First-principles data

## FeSi-type RuSi in P213
WC results
atomic volume: 13 Å³/atom

## intermetallic PdAuSn8 in C222, (001)-plane biaxial strain: +2%
PET-OMAD-S (machine-learned potential) results
atomic volume: 25 Å³/atom

## IrCo3Si4 in R3, +1.5% shear strain between [0001] and [1-100]
DFT (PBE) results
ΔE vs. the undeformed cell: 0.770 meV/atom
shearing stress (τ): 1.433 GPa

## SnGeSi10 in Cm
SevenNet-0 (machine-learned potential) results
arithmetic mean of the Voigt and Reuss shear moduli: 38.19 GPa
Young's modulus (Voigt–Reuss–Hill average): 98.61 GPa
Poisson's ratio from the Hill-averaged bulk and shear moduli: 0.291
estimated Vickers hardness (empirical correlation): 5.767 GPa
longitudinal sound velocity vl (polycrystalline): 6.533 km s⁻¹
aggregate shear-wave velocity VS: 3.547 km s⁻¹

## InGaS2 in P63mc, on the lattice of InGaSe2
DFT-LDA results
calculated energy gap: 0.5 eV

## Zn2Hg2S3Se in R3m
DFT (PBE) results
ΔEf: -0.4 eV/atom

## intermetallic Pt3CoAl4 in R3
PET-OMat-S (machine-learned potential) results
lowest ω_opt(Γ) (< 0 if imaginary): 92.58 cm^-1

## GeSb2Se2Te2, sheet, -0.75% biaxial strain in its plane
DFT (PBE) results
harmonic average of the effective mass of holes over crystal directions: 0.401 m0